First-principles data

r²SCAN+D3(BJ)-ATM+SOC gives a neutral vacant scandium site (site 2 of 2) in Sc3Pd12Sb in P4/mmm (32-atom supercell) an electronic density of states near the Fermi level (within about 0.4 eV) of 0.642 states/eV per atom.
HSE06 gives the (101) facet of V5Cr4Zn in P4/mmm (slab thickness = 11.4 Å) a computed E_gap of 0.00 eV.
HSE06 predicts that substitutional aluminum on the indium site in Y2ScInN4 in Pmm2 (1 of 4 replaced) has a computed widest DOS gap near the Fermi level EF of 1.754 eV and a computed gap between the highest occupied and lowest unoccupied levels of 1.754 eV.
r²SCAN predicts that the (110) facet of rock-salt scandium monoselenide (slab thickness = 9.5 Å) has a mean distance to the closest neighbouring atom of 2.646 Å, a distance between the top and bottom atomic planes of the slab of 7.978 Å and a minimum distance between any two atoms of 2.563 Å.
SCAN+rVV10 predicts that a neutral vacant platinum site (3-fold site) in Ca3Pt4Si2 in C2/m (27-atom supercell, referenced to the pure elements) (remark: doubtful: it includes the strain energy of another functional's geometry) has an E_form of 2.46 eV.
N12 gives substitutional lithium on the molybdenum site (site 1 of 2) in alpha-nickel molybdate (1 of 4 replaced) a total spin moment per cell of 7.001 Bohr magnetons and a maximum atom-resolved spin moment of 1.444 Bohr magnetons.
PBEsol gives substitutional sulfur on the tellurium site (site 1 of 3) in a sheet of Ta2Te3 (1 of 18 replaced) (remark: doubtful) a workfunction of 4.28 eV.
HSE06 gives Nb4O5 in P42/nmc an electronic density of states near the Fermi level (within about 0.4 eV) of 0.173 states/eV per atom.
SOGGA gives neutral antisite antimony on the bismuth sublattice in Ga2SbBi in P-4m2 (32-atom supercell, referenced to the pure elements) an E_form of -0.34 eV.
SOGGA11 predicts that La2PdNi3Ga4 in P-4m2 has an electronic density of states near the Fermi level (within about 0.4 eV) of 0.777 states/eV per atom.
r²SCAN+SOC predicts that the (100) facet of BaMg5Pt2 in Immm (slab thickness = 10.8 Å) (remark: doubtful) has an electronic density of states near the Fermi level (within about 0.2 eV) of 0.448 states/eV per atom.
r²SCAN predicts that W substituting for Nb (site 2 of 2) in Ta2Nb3VN6 in P-6m2 (1 in 12) has a cell length a of 2.933 Å, a unit-cell edge length c of 16.57 Å, a doped-site bond distance d_avg, averaged over the 6 nearest neighbours of 2.160 Å and a relative change in volume per atom of -0.259 %.
rev-vdW-DF2 gives Ba2Ca7Se3Te6 in Cm (remark: doubtful: it includes the strain energy of another functional's geometry) a formation energy referenced to the P-3m1 phases of Ca3SeTe2 and Ba3SeTe2 of 39.97 meV/atom.
PBEsol predicts that K3ScH5F in P1 (remark: doubtful: the cell and its end members may not have kept one structure) has a formation energy referenced to the C2/m phases of K3ScF6 and K3ScH6 of -6.525 meV/atom.
r²SCAN+SOC predicts that neutral antisite arsenic on the scandium sublattice (next to 4 As and 2 Se) in Sc2AsSe in P4/mmm (32-atom supercell) has an electronic density of states near the Fermi level (within about 0.4 eV) of 0.422 states/eV per atom.
DSH predicts that substitutional phosphorus on the oxygen site in α-tellurium dioxide (x_P = 6.25%) (remark: doubtful) has a computed widest DOS gap near the Fermi level EF of 1.529 eV. Experiment gives undoped TeO2 (α, P41212) an optical gap of 3.75 eV.
HISS gives the (110) surface of Hf5Ru4Ni in P4/mmm (9.0 Å film) an electronic density of states near the Fermi level (within about 0.2 eV) of 0.520 states/eV per atom.
r²SCAN+rVV10 gives Zr6FeCo5 in Cmmm a computed E_gap of 0.00 eV.
PBEsol predicts that a neutral vacant titanium site in TiMnFe4 in F-43m (24-atom supercell, referenced to the pure elements) (remark: doubtful) has an E_form of 5.25 eV.
PBEsol gives neutral antisite lanthanum on the rhodium sublattice in La4Rh in I41/amd (30-atom supercell) an electronic density of states near the Fermi level (within about 0.4 eV) of 1.258 states/eV per atom.
HSE06 gives a neutral S vacancy (site 2 of 2) in La2S3 in C2/m (30-atom cell, La-rich) (remark: doubtful: it includes the strain energy of another functional's geometry) an E_form of 0.94 eV.
HSE06 predicts that a thin film exposing the (001) face of ZrNb2Mo2 (film thickness ~9 Å, plane indexed on the ordered lattice) has an electronic density of states near the Fermi level (within about 0.2 eV) of 0.903 states/eV per atom.
PBEsol gives SrCo2GeP in I4mm an electronic density of states near the Fermi level (within about 0.2 eV) of 0.583 states/eV per atom.
PBEsol+D3 gives the (010) facet of LiSrAs in Pnma (slab thickness = 9.0 Å) a VBM depth below vacuum of 2.81 eV.
HSE06 gives a neutral vacant tantalum site in Ca2TaPt3Si4 in P-4m2 (40-atom supercell, referenced to the pure elements) (remark: doubtful: it includes the strain energy of another functional's geometry) an E_form of 1.80 eV.
HSE03+SOC predicts that the (010) facet of Cs2NaVO4 in P21/m (slab thickness = 9.2 Å) has a computed E_gap of 4.60 eV.
r²SCAN gives Se substituting for O (next to 4 Ca) in Ca2Ru2O7 in I41/amd (1 in 28) a cell length a of 7.258 Å, a unit-cell edge length c of 10.37 Å, a doped-site bond distance d_avg, averaged over the 4 nearest neighbours of 2.582 Å and a relative change in volume per atom of 4.069 %.
TM predicts that a neutral vacant tin site in AuInSn in P63mc (24-atom supercell, referenced to the pure elements) (remark: doubtful: it includes the strain energy of another functional's geometry) has an E_form of 1.38 eV.
r²SCAN predicts that a neutral vacant iron site (7-fold site) in ScMo2Fe9 in R-3m (36-atom supercell, referenced to the pure elements) (remark: doubtful: it includes the strain energy of another functional's geometry) has an E_form of 1.20 eV.
LDA predicts that neutral oxygen at an interstitial site in V5P3N in P63/mcm (36-atom supercell, referenced to the pure elements) (remark: doubtful: it includes the strain energy of another functional's geometry) has an E_form of 1.26 eV.
r²SCAN predicts that the (110) facet of IrPtGe4 in I41/amd (slab thickness = 4.2 Å) has a workfunction of 4.58 eV.
LDA gives a 2D form of Co2Te2ClBr in Pmm2 (1 monolayer) an electronic density of states near the Fermi level (within about 0.2 eV) of 0.580 states/eV per atom and a maximum atom-resolved spin moment of 0.000 Bohr magnetons.